Calculated properties

We ran harmonic transition-state theory on r2SCAN+rVV10//rev-vdW-DF2 on CH3 loss from Al(CH3)3* to give Al(CH3)2* and CH3* on Rh(111) with a pre-existing adlayer of 3.0 CH3 per nm² (A = 1.01 nm²) (remark: the same calculation in rev-vdW-DF2 missed its lab check on clean surfaces' barriers; the layer rearranges into a higher form than its reference, and a lower one may exist; the search may have missed a lower arrangement of the layer; only an estimate, as no saddle converged; the slab's lower magnetic state isn't used; may be too fast, as any rise to the separated fragments isn't counted) and found that its log10(kf/s⁻¹) at 200 °C is 10.0, its log10(kf/s⁻¹) at 300 °C is 10.5, its log10(kf/s⁻¹) at 400 °C is 10.9 and its log10 of the reactive sticking coefficient at 300 °C, neglecting site blocking by the layer is 0.0.

When Mo(OH)Cl4(a) → MoOCl4(a) + H(a) on the Si-terminated (112) face of the tetragonal polymorph of MoSi2 is calculated with harmonic transition-state theory on r2SCAN+rVV10//rev-vdW-DF2 (remark: the same calculation in rev-vdW-DF2 missed its lab check on barriers), the log10(kf/s⁻¹) at 200 °C is -0.7, the log10(kf/s⁻¹) at 300 °C is 1.7 and the log10(kf/s⁻¹) at 400 °C is 3.4.

When the W(110)-mediated dissociation AlH(N(CH3)2)_ad → Al(N(CH3)2)_ad + H_ad is calculated with harmonic transition-state theory on r2SCAN+rVV10//rev-vdW-DF2 (remark: the same calculation in rev-vdW-DF2 missed its lab check on barriers), the log10(kf/s⁻¹) at 200 °C is 12.6, the log10(kf/s⁻¹) at 300 °C is 12.7, the log10(kf/s⁻¹) at 400 °C is 12.8 and the log10 of the site-normalized backward rate constant in s⁻¹ at unit coverages, 300 °C is 9.8.

We ran harmonic transition-state theory on rev-vdW-DF2 on the elementary step SiH2* + * → SiH* + H* on Mo(111) (remark: this method missed its lab check on barriers) and found that its log10(kf/s⁻¹) at 200 °C is 12.2, its log10(kf/s⁻¹) at 300 °C is 12.4, its log10(kf/s⁻¹) at 400 °C is 12.5 and its log10 of the site-normalized backward rate constant in s⁻¹ at unit coverages, 300 °C is 9.0.

We ran harmonic transition-state theory on rev-vdW-DF2 on the elementary step CH3CH2I* + * → CH2CH2I* + H* on Ru(0001) (remark: this method missed its lab check on barriers; the saddle is mainly another motion than the bond's breaking; a reactant or product has no intact minimum; further bonds break past the saddle) and found that its log10(kf/s⁻¹) at 200 °C is 12.6, its log10(kf/s⁻¹) at 300 °C is 12.7, its log10(kf/s⁻¹) at 400 °C is 12.8 and its log10 of the reactive sticking probability at 300 °C is 0.0.

When the reaction Al(CH2CHCH2)(N(CH3)2)2* → Al(N(CH3)2)2* + CH2CHCH2* on Al/Ir-terminated IrAl(110) is calculated with harmonic transition-state theory on rev-vdW-DF2 (remark: this method missed its lab check on barriers), the log10(kf/s⁻¹) at 200 °C is 7.6, the log10(kf/s⁻¹) at 300 °C is 8.7, the log10(kf/s⁻¹) at 400 °C is 9.4, the log10 of the site-normalized backward rate constant in s⁻¹ at unit coverages, 300 °C is 2.2 and the log10 of the reactive sticking probability at 300 °C is 0.0.

We ran harmonic transition-state theory on RPBE//rev-vdW-DF2 on the bond scission of adsorbed CH3NH that gives CH3* and NH* on the Si-terminated (110) surface of Mo3Si and found that its log10(kf/s⁻¹) at 200 °C is -8.1, its log10(kf/s⁻¹) at 300 °C is -4.5, its log10(kf/s⁻¹) at 400 °C is -1.9 and its log10 of the site-normalized backward rate constant in s⁻¹ at unit coverages, 300 °C is -7.7.

When the splitting of surface-bound SiH3Cl into surface-bound SiH3 and one chlorine adatom on the nickel/silicon-terminated (010) face of NiSi (b the shortest axis, c the longest) is calculated with harmonic transition-state theory on rev-vdW-DF2 (remark: this method missed its lab check on barriers), the log10(kf/s⁻¹) at 200 °C is 10.2, the log10(kf/s⁻¹) at 300 °C is 10.6, the log10(kf/s⁻¹) at 400 °C is 10.9 and the log10 of the reactive sticking probability at 300 °C is 0.0.